First-principles data

Ta2NbC3 (Immm) was studied in DFT (r2SCAN), where its average volume per atom equals 11 Å³ per atom.

Within r2SCAN+rVV10, cubic Zn₂₆SnTe₂₇ (zinc tin telluride) (F4̄3m, cubic) is found to have an average volume per atom of 29 Å³ per atom.

orthorhombic LaSnGe (lanthanum tin germanide) (Cmcm, orthorhombic) was studied in DFT (r2SCAN), where its average volume per atom equals 28 Å³ per atom.

Within r2SCAN+rVV10, monoclinic Ca₃Pb₃Bi₆Te₁₆ (calcium lead bismuth telluride) (C2/m, monoclinic) is found to have an average volume per atom of 35 Å³ per atom.

Within DFT (r2SCAN), Pd4S (C2/m) is found to have an average volume per atom of 16 Å³ per atom.

Within hybrid DFT (HSE06), monoclinic BaGeSi₅N₈ (Cc, monoclinic) is found to have an average volume per atom of 12 Å³ per atom.

Li2Mo3S4 (P-1) was studied in DFT (r2SCAN), where its average volume per atom equals 17 Å³ per atom.

Within DFT (r2SCAN), tetragonal Sc₄Zr₄In intermetallic (I4/mmm, tetragonal) is found to have an average volume per atom of 23 Å³ per atom.